crystal; symmetry; method; remark; ΔHf [eV atom⁻¹]
AgMgPS2O2; C2; LAK; -; -1.54
Ta₃TiC₂Ge₂; P3m1, no. 156; optB86b-vdW; doubtful: it includes the strain energy of another functional's geometry; -0.64